Q: What does HISS give for Co replacing Hf in baddeleyite-type HfO₂ (total magnetization (μB): 4 for q = -1, 3 for q = -2) (remark: from an extrapolated curve; such barriers missed their lab check, and real ones can be far lower)?
A: The electron capture barrier Eb (classical, CCD, initial charge state q = -1) is 2.25 eV.

Task: estimate the DD-r2SCAN result for As replacing Ga in GaN (total magnetization (μB): 1 for q = +1, 0 for q = 0) (remark: one charge is never the lowest (negative U); such barriers missed their lab check, and real ones can be far lower).
Answer: electron capture barrier Eb (classical, CCD, initial charge state q = +1) 0.00 eV, Eb (Marcus), electron capture, q = +1 0.01 eV and non-radiative hole-capture barrier by Marcus theory, starting from charge state 0 0.47 eV

Task: estimate the HSE06 result for Au on Si's site next to interstitial F in diamond cubic Si [Fd-3m] (net spin 2 μB at charge 0 and 1 μB at charge -1) (remark: it has rearranged away from the named sites; the spin is unsure; one vibration describes it poorly; such barriers missed their lab check, and real ones can be far lower).
Answer: electron capture barrier Eb (classical, CCD, initial charge state q = 0) 0.04 eV, Eb (Marcus), electron capture, q = 0 0.00 eV and non-radiative hole-capture barrier by Marcus theory, starting from charge state -1 0.61 eV

Q: What does HISS give for a pair made of Ge replacing Si and a N vacancy in beta-Si₃N₄ [P6₃/m, hexagonal] (at the N site with 3 Si neighbors (average distance 1.73 Å), spin moment 1 μB in the 0 charge state and 0 μB in the -1 charge state, with the -1 charge state in a metastable structure) (remark: such barriers missed their lab check, and real ones can be far lower)?
A: The electron capture barrier Eb (classical, CCD, initial charge state q = 0) is 0.86 eV, the Eb (Marcus), electron capture, q = 0 is 0.69 eV, the classical thermal barrier for hole capture from the 1D configuration-coordinate model, starting charge state -1 is 1.55 eV and the non-radiative hole-capture barrier by Marcus theory, starting from charge state -1 is 1.10 eV.